## gadolinium calcium oxyborate (Ca4GdO(BO3)3) (space group Cm, monoclinic)
GGA-PBEsol results
remark: on the crystal relaxed again in that
high-frequency relative permittivity: 3.31